Calculations on a Si–Mg defect pair (Si_Ga–Mg_Ga) in gallium(III) arsenide (GaAs) (defect charge of 0) with r2SCAN (remark: such values missed their lab check, which had only other elements; one k-point can split like atoms by about 0.3 eV) yield an initial-state Ga 2p core-level binding-energy shift relative to the perfect crystal, averaged over 4 atoms 3.5 Å from the defect center of 0.03 eV, an initial-state Ga 2p core-level binding-energy shift relative to the perfect crystal, averaged over 2 atoms 5.3 Å from the defect center of 0.15 eV and a Ga 2p binding energy shift relative to defect-free bulk in the initial-state approximation (single atom 6.0 Å from the defect centre) of 0.10 eV.